{"formula": "Mn3FeNi4", "sg": "P4/mmm", "xc": "PET-OMat-S (machine-learned potential)", "K0 [GPa]": 145}
{"formula": "scandium niobium germanide (ScNbGe₂)", "sg": "Pmn2₁", "xc": "PET-OMat-S (machine-learned potential)", "K0 [GPa]": 116}
{"formula": "Y3InN4", "sg": "R-3m", "xc": "SevenNet-0 (machine-learned potential)", "K0 [GPa]": 140}
{"formula": "rock-salt vanadium mononitride", "case": "lattice fixed to that of TiN", "xc": "PBEsol", "remark": "doubtful: the cell's symmetry or starting geometry may have kept it from a lower structure", "K0 [GPa]": 224, "experiment": "VN (B1, Fm-3m): bulk modulus = 268 GPa (film on MgO substrate, may not reflect bulk value)"}
{"formula": "Ni₆BPb₂", "sg": "P6̄2m", "xc": "MACE-MPA-0 (machine-learned potential)", "K0 [GPa]": 99}
{"formula": "In₃NPAs", "sg": "P3m1", "xc": "PET-MAD-S 1.6 (machine-learned potential)", "K0 [GPa]": 75}
{"formula": "Ga₆SbPS₄", "sg": "C2/m", "xc": "PET-MAD-S 1.6 (machine-learned potential)", "K0 [GPa]": 55}
{"formula": "rhodium monotelluride (RhTe)", "sg": "Fm3̄m", "xc": "PET-OMAD-S (machine-learned potential)", "K0 [GPa]": 123}